First-principles data

The Au_Be defect in wurtzite beryllium monoxide (P6_3mc) was studied in HSE06 hybrid DFT (remark: spin-orbit coupling matters here, and is left out; less sure for a partly filled d or f shell; the host's gap may be too narrow), where its (+2/+1) level relative to the valence band maximum equals 0.80 eV, its (+2/+1) level's depth below the conduction band minimum equals 8.77 eV, its (+1/0) level relative to the valence band maximum equals 2.55 eV, its (+1/0) level's depth below the conduction band minimum equals 7.02 eV, its (0/−1) level relative to the valence band maximum equals 3.37 eV and its (0/−1) level's depth below the conduction band minimum equals 6.19 eV.
an adsorbed Cl atom on free-standing monolayer 2H-MoS2 under 2% biaxial compressive strain was studied in dielectric-dependent range-separated hybrid r2SCAN (remark: such values missed their lab check), where its (+1/0) level relative to the valence band maximum equals 0.64 eV, its (+1/0) level's depth below the conduction band minimum equals 2.38 eV, its ε(+1/0) vs. vacuum equals -5.94 eV, its (0/−1) level relative to the valence band maximum equals 1.65 eV, its (0/−1) level's depth below the conduction band minimum equals 1.36 eV and its ε(0/-1) vs. vacuum equals -4.93 eV.
The (C_O + Sn_Hf) complex in monoclinic hafnium dioxide (P2_1/c) (3-fold Hf-coordinated O site, mean distance 2.08 Å, total magnetic moment 2 μB for q = 0 and 1 μB for q = -1, metastable configuration for q = -1) was studied in r2SCAN meta-GGA (remark: one charge is never the lowest (negative U); the spin is unsure; this method missed its lab check), where its (0/−1) level relative to the valence band maximum equals 2.39 eV and its (0/−1) level's depth below the conduction band minimum equals 2.19 eV.
Interstitial Ta in Si2CN4 (Aea2) was studied in G0W0@r2SCAN + r2SCAN relaxation energies (remark: a lower state may be missing; spin-orbit coupling matters here, and is left out; less sure for a partly filled d or f shell; an unsure finite-size correction; the carriers may be the host's own; a charge may not be stable; the host's gap may be too narrow; not converged with the cell's size; not checked against measurements), where its (−1/−3) level relative to the valence band maximum equals 5.97 eV.
Within DD-PBE0 on r2SCAN geometries, an extra germanium atom in porous organosilicate glass (SiCOH) with a 2:3 methyl-to-Si ratio (mean over the most stable site of each cell) (remark: not checked against measurements; the glass is a bond-switching model) is found to have a (+2/+1) level relative to the valence band maximum of 4.22 eV and a (+1/0) level relative to the valence band maximum of 4.36 eV.
The (Be_Ga + Be_Ga) complex in wurtzite gallium mononitride (P6_3mc) (minimum-energy configuration at every charge state) was studied in HSE06 hybrid DFT (remark: the pair may not be bound; not checked against measurements), where its (−1/−2) level relative to the valence band maximum equals 1.23 eV, its pressure coefficient of the (-1/-2) charge transition level with respect to the valence band edge equals -17 meV/GPa and its rate of change with pressure of E_C − E_T for the (-1/-2) level equals 55 meV/GPa.
The Ir_Sr defect in cubic strontium titanium oxide (Pm-3m) was studied in HSE06 hybrid DFT (remark: spin-orbit coupling matters here, and is left out; less sure for a partly filled d or f shell; the host's gap is unsure), where its (+4/+3) level relative to the valence band maximum equals 0.81 eV, its (+4/+3) level's depth below the conduction band minimum equals 2.52 eV, its (+3/+2) level relative to the valence band maximum equals 1.12 eV, its (+3/+2) level's depth below the conduction band minimum equals 2.21 eV, its (+2/+1) level relative to the valence band maximum equals 1.52 eV and its (+2/+1) level's depth below the conduction band minimum equals 1.81 eV.
Within r2SCAN with HSE06 band edges, the Ni_Ta defect in ferroelectric lithium metatantalate (R3c) (remark: less sure for a partly filled d or f shell; a charge may not be stable; the host's gap is unsure; this method missed its lab check) is found to have a (−1/−2) level relative to the valence band maximum of 2.25 eV, a (−1/−2) level's depth below the conduction band minimum of 3.19 eV, a (−2/−3) level relative to the valence band maximum of 2.34 eV and a (−2/−3) level's depth below the conduction band minimum of 3.10 eV.
Ni on Ga's site in luzonite Ga3AlAs4 (P-43m) (an ordered alloy) was studied in HSE06 hybrid DFT (remark: less sure for a partly filled d or f shell; a charge may not be stable; this method missed its lab check), where its (−1/−2) level relative to the valence band maximum equals 1.45 eV and its (−1/−2) level's depth below the conduction band minimum equals 0.23 eV.
Within HSE06 hybrid DFT, a complex of vanadium incorporated on the Si sublattice and a Si-site vacancy in 4H-carborundum (first defect on the hexagonal (h) and second on the cubic (k) Si site, net magnetic moment 2 μB when the charge is -1 and 1 μB when it is -2) (remark: the spin is unsure) is found to have a (−1/−2) level relative to the valence band maximum of 2.31 eV and a (−1/−2) level's depth below the conduction band minimum of 0.83 eV.
Within r2SCAN meta-GGA, an Co atom inserted into amorphous MgAl2O4 (mean over the most stable site of each cell) (remark: not checked against measurements; a learned potential made the glass; inside a band) is found to have a (+3/+2) level relative to the valence band maximum of -0.14 eV.
In on Sn's site in rutile SnO2 (P42/mnm) (net spin 1 μB at charge 0 and 0 μB at charge -1) was studied in DD-r2SCAN, where its (0/−1) level relative to the valence band maximum equals 1.19 eV and its (0/−1) level's depth below the conduction band minimum equals 2.80 eV.
The (N_O + F_i) complex in quartz (silicon(IV) oxide) (P3_221) (spin-polarized, total moment 0 μB at charge state 0 and 1 μB at charge state -1) was studied in r2SCAN meta-GGA (remark: this method missed its lab check), where its (0/−1) level relative to the valence band maximum equals 3.45 eV and its (0/−1) level's depth below the conduction band minimum equals 3.16 eV.
Within r2SCAN meta-GGA, the C_Al defect in w-aluminium nitride (net magnetization 1 μB (q = -2), 0 μB (q = -3), metastable geometry for q = -3) (remark: it has rearranged away from the named sites; one charge is never the lowest (negative U); this method missed its lab check) is found to have a (−2/−3) level relative to the valence band maximum of 4.66 eV and a (−2/−3) level's depth below the conduction band minimum of 0.25 eV.
The Ru_i defect in monoclinic zirconium oxide was studied in HSE06 hybrid DFT (remark: a lower state may be missing; less sure for a partly filled d or f shell; a charge may not be stable; an unsure finite-size correction; the carriers may be the host's own; the host's gap may be too narrow; this method missed its lab check), where its (+5/+4) level relative to the valence band maximum equals 0.19 eV.
O interstitial in low-density amorphous InGaZnO4 (5.24 g/cm³) (site whose relaxed q = 0 state is a peroxy group, bonds in Å: first O to Ga 1.89 and Zn 2.11, second O to Ga 1.93 and Zn 2.18) was studied in r2SCAN meta-GGA (remark: a learned potential made the glass; not checked against measurements, and a related check on crystals missed; a single hole may be bound too weakly; one site in one model; includes a lasting rearrangement of the glass; a lower form of another sort isn't counted; the holes would rather be in the valence band), where its (−1/−2) level relative to the valence band maximum equals -0.25 eV.